Ga3BP3Sb (Pmm2), Si substituting for P (site 3 of 3), 1 in 12
functional: DFT-LDA
a-axis lattice constant: 3.654 angstrom
unit-cell parameter b: 3.796 angstrom
unit-cell edge length c: 10.98 angstrom
mean dopant-site bond length (CN = 4): 2.238 angstrom
atomic volume change ΔΩ/Ω<sub>0</sub>: 0.063 %

monoclinic In<sub>6</sub>AlGaP<sub>8</sub> (Pm)
functional: PBE+D4
calculated E<sub>gap</sub>: 0.80 eV

tungsten (W), (111) facet, film 14.6 angstroms in thickness
functional: DFT (PBE)
remark: doubtful: it includes the strain energy of another functional's geometry
γ<sub>surf</sub>: 3.63 J/m2
lab value: W (Im-3m): mean surface energy 2.8 J/m² (crystal-vapor)

ilmenite-type LiTaO3 (R-3), (11-20) surface, 10.5 Å film
functional: PET-OMat-S (machine-learned potential)
γ<sub>surf</sub>: 0.92 J/m2

monoclinic Ti<sub>3</sub>Nb<sub>2</sub>CN<sub>4</sub> (Cm), Ta<sub>Nb</sub> defect (next to 2 C and 4 N), sublattice concentration 1/6
functional: r2SCAN meta-GGA
density of states N(E) averaged over approximately E<sub>F</sub> ± 0.4 eV: 0.387 states/eV per atom

KFe2As2 (I4/mmm), (101) surface, 3.6 Å film
functional: r2SCAN meta-GGA
vacuum work function: 4.50 eV

PbCl2, Te substituting for Cl in a sheet, 12.5% Te
functional: RPBE
remark: doubtful
vacuum work function: 6.29 eV

orthorhombic NiPdGe<sub>2</sub> (100) (Pmn2<sub>1</sub>), film 3.5 angstroms in thickness
functional: r2SCAN meta-GGA
vacuum work function: 4.97 eV